DFT results

Crystal & Symmetry & System & Theory & Remark & Mean Fermi velocity [10⁵ m/s] \\
\hline
Ag3In & P-3m1 & -1.2% biaxial strain in the (0001) plane & r2SCAN & doubtful & 12.70 \\
SnCdSe₂ & P4/mmm, tetragonal & +2.4% [001] uniaxial strain & PBEsol & doubtful & 6.628 \\
Ag₃Pt & Pm3̄m, cubic & biaxially strained by +2.25% in the (001) plane & PBE & - & 8.721 \\
PtNi & Pmmn & - & r2SCAN & doubtful & 3.283 \\